Calculated properties

HSE06 gives near-interface oxygen vacancy in a-HfO₂/a-InGa₃Zn₂O₈ (0.7 Å into the amorphous InGa3Zn2O8 from interface 2, total charge +1, reaction: H in the O vacancy → the vacancy + H on a nearby anion) (remark: one path at one site in one model; may include a change elsewhere in the stack; not checked against measurements) a forward reaction barrier of 1.15 eV.
r2SCAN gives an O vacancy near the interface of amorphous HfO2 on amorphous InGaZnO4 (6.3 Å into the amorphous InGaZnO4 from interface 1, total charge +2, reaction: H in the O vacancy + H on a nearby anion → the vacancy + H2) (remark: one path at one site in one model; the H2 is bound to the site; a doubtful saddle; no saddle lies above both ends; not checked against measurements) a forward reaction barrier of 1.56 eV.
HISS gives a threefold-coordinated Si with two C and one N neighbours and an unpaired dangling bond, near the nitrided SiO2/4H-SiC(11-20) interface (0.6 Å into the 4H-SiC from interface 1, total charge 0, reaction: Si• + H2O → Si-OH + H) (remark: one path at one site in one model; an end point may not be fully relaxed; more than one step, with one saddle converged; not checked against measurements) a forward reaction barrier of 1.02 eV and an ETS − EFS of 1.00 eV.
HSE06 predicts that near-interface oxygen vacancy in a-Al₂O₃/a-InGa₃Zn₂O₈ (1.3 Å into the amorphous Al2O3 from interface 2, total charge 0, reaction: the O vacancy + H2 → 2 H on its cations) (remark: one path at one site in one model; not checked against measurements) has a forward reaction barrier of 0.30 eV, an ETS − EFS of 1.65 eV and a reaction energy (negative = exothermic) of -1.35 eV.
HISS predicts that near-interface oxygen vacancy in a-HfO₂/a-In₃GaZn₂O₈ (0.5 Å into the amorphous In3GaZn2O8 from interface 1, total charge +2, reaction: H in the O vacancy + H on a nearby anion → the vacancy + H2) (remark: one path at one site in one model; the reactants have a lower arrangement; not checked against measurements) has a forward reaction barrier of 0.98 eV and a reaction energy (negative = exothermic) of 0.80 eV.
r2SCAN predicts that a Si dangling bond (backed by three Si) near the interface of Al2O3 on Si(001) (0.9 Å into the Si from interface 1, the upper (001) face of Si against Al2O3, total charge 0, reaction: Si-H + H′2 → Si-H′ + HH′) (remark: one path at one site in one model; more than one step, with one saddle converged; the same calculation in HSE06 missed its lab check) has a forward reaction barrier of 1.63 eV and an ETS − EFS of 1.63 eV.
r2SCAN+rVV10 gives O vacancy close to the Ge(001)/GeO₂ interface (1.9 Å into the amorphous GeO2 from interface 1, total charge 0, reaction: Ge-Ge + H2 → Ge-H + H-Ge) (remark: one path at one site in one model; not checked against measurements) a forward reaction barrier of 2.22 eV, an ETS − EFS of 1.71 eV and a reaction energy (negative = exothermic) of 0.51 eV.
LC-ωPBE predicts that an ordinary Si-O bond in the near-interface region of a-SiO₂ on a-InGaZnO₄, model 2 (2.1 Å into the amorphous SiO2 from interface 1, total charge 0, reaction: Si-O + a free H atom → Si• + H-O) (remark: one path at one site in one model; an end point may not be fully relaxed; a higher saddle may be missing; more than one step, with one saddle converged; the path dips below its start; not checked against measurements) has a forward reaction barrier of 1.00 eV.
r2SCAN+rVV10 predicts that an N dangling bond (backed by two Ga and one Al) near the interface of Si3N4 on the polar faces of Al0.25Ga0.75N (1.0 Å into the Al0.25Ga0.75N from interface 2, the N face, (000-1), of Al0.25Ga0.75N against Si3N4, total charge 0, reaction: N-H + H′2 → N-H′ + HH′) (remark: one path at one site in one model; an end point may not be fully relaxed; more than one step, with one saddle converged; not checked against measurements) has a forward reaction barrier of 1.57 eV.
HSE06 predicts that regular O site near the interface between amorphous In₂O₃ and amorphous HfO₂ on top of it (2.0 Å into the amorphous HfO2 from interface 1, total charge +1, reaction: O-H → H on another O, sought towards the channel's middle) (remark: one path at one site in one model; an end point may not be fully relaxed; not checked against measurements) has a forward reaction barrier of 0.31 eV, an ETS − EFS of 1.46 eV and a reaction energy (negative = exothermic) of -1.15 eV.
LC-ωPBE predicts that a Si dangling bond (backed by three O) near the interface of SiO2 on Si(111) (4.8 Å into the amorphous SiO2 from interface 2, total charge 0, reaction: Si• + H2 → Si-H + H) (remark: one path at one site in one model; the same calculation in HSE06 missed its lab check) has a forward reaction barrier of 0.43 eV, an ETS − EFS of 0.35 eV and a reaction energy (negative = exothermic) of 0.09 eV.
r2SCAN predicts that a Si_2O≡Si• defect near the interface of the La-doped HfO₂/SiO₂/Si(001) stack (0.4 Å into the Si from interface 4, the lower (001) face of Si against SiO2, total charge 0, reaction: Si• + H2 → Si-H + H) (remark: one path at one site in one model; the released atom ends up bonded, not free; the same calculation in HSE06 missed its lab check) has a forward reaction barrier of 1.03 eV, an ETS − EFS of 1.54 eV and a reaction energy (negative = exothermic) of -0.52 eV.
r2SCAN gives a Si dangling bond (backed by two Si and one Ge, a centre of the Pb family) near the interface of SiO2 on Si0.75Ge0.25(001) strained to Si (0.9 Å into the Si0.75Ge0.25 from interface 1, total charge -1, reaction: Si-H + H in a bond of the channel → bare Si + H2) (remark: one path at one site in one model; the bonds that change differ from those named; the same calculation in HSE06 missed its lab check) a forward reaction barrier of 0.82 eV.
r2SCAN gives an O vacancy near the interface of Al2O3 on As-terminated In0.5Ga0.5As(001) (1.0 Å into the amorphous Al2O3 from interface 1, the upper As-terminated (001) face of In0.5Ga0.5As against Al2O3, total charge +1, reaction: H in the O vacancy → the vacancy + H on a nearby anion) (remark: one path at one site in one model; more than one step, with one saddle converged; not checked against measurements) a forward reaction barrier of 2.10 eV and an ETS − EFS of 0.43 eV.
r2SCAN+rVV10 predicts that a regular Al-O bond near the interface of Al2O3 on Ga-terminated GaAs(001) (1.2 Å into the amorphous Al2O3 from interface 1, the upper cation-terminated (001) face of GaAs against Al2O3, total charge 0, reaction: Al-O + H2 → Al-H + H-O) (remark: one path at one site in one model; not checked against measurements) has a forward reaction barrier of 0.77 eV, an ETS − EFS of 0.25 eV and a reaction energy (negative = exothermic) of 0.53 eV.
r2SCAN gives an O vacancy near the interface of amorphous Al2O3 on amorphous InGaZn4O7 (6.7 Å into the amorphous InGaZn4O7 from interface 2, total charge +1, reaction: H in the O vacancy → the vacancy + H on a nearby anion) (remark: one path at one site in one model; not checked against measurements) a forward reaction barrier of 1.34 eV.
r2SCAN+rVV10 predicts that a near-interface Si dangling bond with three N back-bonds at Si₃N₄ on both polar faces of GaN (1.0 Å into the amorphous Si3N4 from interface 2, the N face, (000-1), of GaN against Si3N4, total charge 0, reaction: Si• + H2O → Si-OH + H) (remark: one path at one site in one model; the released atom ends up bonded, not free; not checked against measurements) has a forward reaction barrier of 0.16 eV.
r2SCAN+rVV10 gives a regular Si-O bond near the interface of HfO2/SiO2 on Si0.75Ge0.25(001) strained to Si (0.5 Å into the amorphous SiO2 from interface 1, the upper (001) face of Si0.75Ge0.25 against SiO2, total charge 0, reaction: Si-O + H2 → Si-H + H-O) (remark: one path at one site in one model; may include a change elsewhere in the stack; the reactants have a lower arrangement; not checked against measurements) a forward reaction barrier of 1.94 eV and a reaction energy (negative = exothermic) of 1.09 eV.
HSE06 predicts that near-interface oxygen vacancy in a-Al₂O₃/a-InGaZnO₄ (6.4 Å into the amorphous InGaZnO4 from interface 1, total charge +1, reaction: H in the O vacancy → the vacancy + H on a nearby anion) (remark: one path at one site in one model; an end point may not be fully relaxed; may include a change elsewhere in the stack; the path dips below its start; not checked against measurements) has a forward reaction barrier of 0.96 eV.
HISS predicts that a near-interfacial V_O center in the Al₂O₃ (amorphous)/β-Ga₂O₃(2̄01) stack (3.1 Å into the amorphous Al2O3 from interface 1, total charge +1, reaction: H in the O vacancy → the vacancy + H on a nearby anion) (remark: one path at one site in one model; the reactants have a lower arrangement; not checked against measurements) has a forward reaction barrier of 3.00 eV and a reaction energy (negative = exothermic) of 2.83 eV.
HISS predicts that near-interface oxygen vacancy in a-HfO₂/a-Al₂O₃ (0.9 Å into the amorphous Al2O3 from interface 1, total charge 0, reaction: the O vacancy + H2 → 2 H on its cations) (remark: one path at one site in one model; not checked against measurements) has a forward reaction barrier of 0.30 eV.
HSE06 gives an O vacancy near the interface of SiO₂ deposited on the polar faces of Al₀.₂₅Ga₀.₇₅N (1.0 Å into the amorphous SiO2 from interface 1, the metal face, (0001), of Al0.25Ga0.75N against SiO2, total charge 0, reaction: the O vacancy + H2 → 2 H on its cations) (remark: one path at one site in one model; the reactants have a lower arrangement; not checked against measurements) a forward reaction barrier of 0.50 eV and a reaction energy (negative = exothermic) of -0.87 eV.
RPBE predicts that a Si dangling bond (backed by three Si, a centre of the Pb family) near the interface of Si₂N₂O/Si(001) interface (0.8 Å into the Si from interface 1, total charge 0, reaction: Si-H + H2O → Si-OH + H2) (remark: one path at one site in one model; the bonds that change differ from those named; not checked against measurements) has a forward reaction barrier of 1.93 eV, an ETS − EFS of 2.14 eV and a reaction energy (negative = exothermic) of -0.22 eV.
r2SCAN predicts that regular O site near the interface between amorphous In₃GaZn₂O₈ and amorphous Al₂O₃ on top of it (1.1 Å into the amorphous In3GaZn2O8 from interface 1, total charge +1, reaction: O-H → H on another O, sought towards the channel's middle) (remark: one path at one site in one model; may include a change elsewhere in the stack; not checked against measurements) has a forward reaction barrier of 1.91 eV, an ETS − EFS of 0.49 eV and a reaction energy (negative = exothermic) of 1.41 eV.
r2SCAN gives a C dangling bond (backed by three Si) near the interface of Al2O3 on 4H-SiC(0001) (1.0 Å into the 4H-SiC from interface 2, the C face, (000-1), of 4H-SiC against Al2O3, total charge +1, reaction: among the atoms of C-H + H in a bond of the channel, a step that breaks C-Si, C-H and Si-H and forms C-H, C-Si and O-Al) (remark: one path at one site in one model; a more direct path may be much lower; the same calculation in HSE06 missed its lab check) a forward reaction barrier of 1.05 eV and an ETS − EFS of 0.58 eV.
RPBE predicts that a regular Si-O bond near the interface of Si4O5N2 on Si(001) (0.7 Å into the Si from interface 1, total charge 0, reaction: Si-O + H2 → Si-H + H-O) (remark: one path at one site in one model; not checked against measurements) has a forward reaction barrier of 1.08 eV, an ETS − EFS of 1.07 eV and a reaction energy (negative = exothermic) of 0.02 eV.
r2SCAN+rVV10 gives near-interface oxygen vacancy in a-HfO₂/a-InGaZn₄O₇ (6.6 Å into the amorphous InGaZn4O7 from interface 2, total charge 0, reaction: the O vacancy + H2 → 2 H on its cations) (remark: one path at one site in one model; not checked against measurements) a forward reaction barrier of 0.81 eV, an ETS − EFS of 1.27 eV and a reaction energy (negative = exothermic) of -0.46 eV.
r2SCAN gives Ge dangling bond with two Ge and one O back bonds near the Ge(001)/HfO₂ interface (0.4 Å into the Ge from interface 2, the lower (001) face of Ge against HfO2, total charge +1, reaction: Ge-H + H in a bond of the channel → bare Ge + H2) (remark: one path at one site in one model; an end point may not be fully relaxed; may include a change elsewhere in the stack; more than one step, with one saddle converged; not checked against measurements) a forward reaction barrier of 0.63 eV.
r2SCAN+rVV10 gives an O-Hf2 dangling bond near the amorphous-HfO₂/monolayer-WS₂ heterointerface (1.1 Å into the amorphous HfO2 from interface 2, total charge 0, reaction: O-H + H′2 → O-H′ + HH′) (remark: one path at one site in one model; not checked against measurements) a forward reaction barrier of 2.77 eV, an ETS − EFS of 2.77 eV and a reaction energy (negative = exothermic) of 0.00 eV.